## isolated Al atom on suspended defect-free single-layer h-BN, strained 4% biaxially in tension
HSE06+rVV10 on r²SCAN+rVV10 geometries results
remark: not checked against measurements
E_b for penetration through the sheet, from the landing site: 4.84 eV

## one Ir atom on free-standing monolayer 1T-HfSe2 with two Se vacancies, one in each face and as close as they can be
RPBE on r²SCAN+rVV10 geometries results
remark: not checked against measurements; the empty opening is metastable; leaving the opening costs more
E_b for penetration through the sheet, from the landing site: 1.60 eV

## one indium atom on free-standing graphene with a six-atom hole (one ring) whose 6 rim atoms each carry one fluorine atom
r²SCAN+rVV10 results
remark: not checked against measurements; may not be converged; a trap on the path costs more to leave
E_b for penetration through the sheet, from the landing site: 0.56 eV

## one manganese atom on an unsupported 1T-PtSe2 monolayer with two selenium vacancies, one on each side, at the closest possible distance
HSE06+rVV10 on r²SCAN+rVV10 geometries results
remark: not checked against measurements; leaving the opening costs more
E_b for penetration through the sheet, from the landing site: 0.87 eV

## one Co adatom on unsupported monolayer graphene bearing a divacancy in the 555-777 configuration
RPBE on r²SCAN+rVV10 geometries results
remark: not checked against measurements
E_b for penetration through the sheet, from the landing site: 2.27 eV

## one vanadium atom on a suspended hexagonal BN single layer containing a double vacancy
HSE06+rVV10 on r²SCAN+rVV10 geometries results
remark: not checked against measurements; leaving the opening costs more
E_b for penetration through the sheet, from the landing site: 0.65 eV

## lone W atom on a one-layer-thick, defect-free h-BN membrane without a substrate
RPBE on r²SCAN+rVV10 geometries results
remark: not checked against measurements; assumes that the spin changes freely
E_b for penetration through the sheet, from the landing site: 3.78 eV

## one Re atom on free-standing monolayer 1H-MoS2 with a 21.8° tilt boundary of pentagons and heptagons, with S-S bonds
r²SCAN+rVV10 results
remark: not checked against measurements; the atom falls into the opening, which then holds it; leaving the opening costs more
E_b for penetration through the sheet, from the landing site: 0.00 eV

## one Au atom on free-standing monolayer h-BN with a 21.8° tilt boundary of pentagons and heptagons, with N-N bonds
rev-vdW-DF2 on r²SCAN+rVV10 geometries results
remark: not checked against measurements
E_b(top→bottom) through the sheet, referenced to the landing site: 3.73 eV
permeation barrier through the sheet from the lower side, relative to the adsorption site where the atom lands: 3.82 eV

## one W atom on free-standing pristine monolayer 1H-MoS2, at 6% biaxial tension
RPBE on r²SCAN+rVV10 geometries results
remark: not checked against measurements; assumes that the spin changes freely
E_b for penetration through the sheet, from the landing site: 2.41 eV

## Ni adatom on a free-standing 1H-MoS2 monolayer with a single top-side S vacancy, biaxially stretched by 2%
RPBE on r²SCAN+rVV10 geometries results
remark: not checked against measurements
E_b(top→bottom) through the sheet, referenced to the landing site: 3.43 eV
permeation barrier through the sheet from the lower side, relative to the adsorption site where the atom lands: 2.47 eV

## one iridium atom on an unsupported 1T-HfS2 monolayer with two sulfur vacancies, one on each side, at the closest possible distance
rev-vdW-DF2 on r²SCAN+rVV10 geometries results
remark: not checked against measurements; leaving the opening costs more
E_b for penetration through the sheet, from the landing site: 2.12 eV

## Sb adatom on a free-standing 1H-WSe2 monolayer with two neighbouring V_Se2 column vacancies, top and bottom Se missing in each
RPBE on r²SCAN+rVV10 geometries results
remark: not checked against measurements; leaving the opening costs more
E_b for penetration through the sheet, from the landing site: 2.11 eV

## one potassium atom on an unsupported 1T-HfSe2 monolayer with two selenium vacancies, one on each side, at the closest possible distance
rev-vdW-DF2 on r²SCAN+rVV10 geometries results
remark: not checked against measurements; the empty opening is metastable
E_b for penetration through the sheet, from the landing site: 2.09 eV

## one Au atom on free-standing monolayer 1H-MoSe2 with O in place of one Se of the upper face
RPBE on r²SCAN+rVV10 geometries results
remark: not checked against measurements
E_b(top→bottom) through the sheet, referenced to the landing site: 4.17 eV
permeation barrier through the sheet from the lower side, relative to the adsorption site where the atom lands: 4.20 eV

## single Sr adatom on a free-standing pristine 1H-MoTe2 monolayer
rev-vdW-DF2 on r²SCAN+rVV10 geometries results
remark: not checked against measurements; assumes that the spin changes freely
E_b for penetration through the sheet, from the landing site: 2.98 eV

## Li adatom (single atom) on defect-free freestanding graphene
r²SCAN+rVV10 results
remark: not checked against measurements
E_b for penetration through the sheet, from the landing site: 7.58 eV

## single Ag adatom on free-standing pristine graphene under 2% biaxial tensile strain
HSE06+rVV10 on r²SCAN+rVV10 geometries results
remark: not checked against measurements
E_b for penetration through the sheet, from the landing site: 11.59 eV

## one Na atom on a free-standing 1H-WSe2 sheet with an isolated W vacancy
rev-vdW-DF2 on r²SCAN+rVV10 geometries results
remark: not checked against measurements; a trap on the path costs more to leave; from below, a trap on the path costs more to leave; leaving the opening costs more
E_b(top→bottom) through the sheet, referenced to the landing site: 1.06 eV
permeation barrier through the sheet from the lower side, relative to the adsorption site where the atom lands: 1.07 eV

## one Al atom on a free-standing trigonal-prismatic (1H) WS2 monolayer missing two adjacent S atoms from its upper face
HSE06+rVV10 on r²SCAN+rVV10 geometries results
remark: not checked against measurements; assumes that the spin changes freely
E_b(top→bottom) through the sheet, referenced to the landing site: 3.32 eV
permeation barrier through the sheet from the lower side, relative to the adsorption site where the atom lands: 2.66 eV

## single Pd adatom on a free-standing pristine 1H-MoSe2 monolayer
HSE06+rVV10 on r²SCAN+rVV10 geometries results
remark: not checked against measurements
E_b for penetration through the sheet, from the landing site: 3.15 eV

## single titanium adatom on suspended monolayer HfS2 (1T polytype) without defects
RPBE on r²SCAN+rVV10 geometries results
remark: not checked against measurements; assumes that the spin changes freely
E_b for penetration through the sheet, from the landing site: 2.95 eV

## In adatom on a free-standing 1H-WSe2 monolayer containing a single top-layer Se vacancy
rev-vdW-DF2 on r²SCAN+rVV10 geometries results
remark: not checked against measurements
E_b(top→bottom) through the sheet, referenced to the landing site: 6.09 eV
permeation barrier through the sheet from the lower side, relative to the adsorption site where the atom lands: 5.30 eV

## one aluminum atom on free-standing graphene with a six-atom hole (one ring) whose 6 rim atoms each carry one hydrogen atom
HSE06+rVV10 on r²SCAN+rVV10 geometries results
remark: not checked against measurements
E_b for penetration through the sheet, from the landing site: 1.63 eV